DFT results

1. BaAl2SnO6 (No. 146): BLYP (remark: doubtful: it includes the strain energy of another functional's geometry) formation enthalpy -2.51 eV per atom
2. Na7LiB4O10 (P1): PBE formation enthalpy -2.11 eV per atom
3. CuZnPCl, atomically thin sheet: PET-OMat-S (machine-learned potential) formation enthalpy -0.22 eV per atom
4. Sc2InGa2N5 (No. 166): optB88-vdW (remark: doubtful: it includes the strain energy of another functional's geometry) formation enthalpy -0.86 eV per atom
5. LiCuH2 (P63/mmc): r²SCAN+D3(BJ) (remark: doubtful: it includes the strain energy of another functional's geometry) formation enthalpy -0.07 eV per atom
6. Hf3Zr2C4N (No. 160): SevenNet-l3i5 (machine-learned potential) formation enthalpy -1.14 eV per atom
7. HfMo2N3 (No. 187): PET-MAD-S 1.6 (machine-learned potential) formation enthalpy -0.81 eV per atom
8. VWSe2S2 (No. 156): LDA (remark: doubtful: it includes the strain energy of another functional's geometry) formation enthalpy -0.71 eV per atom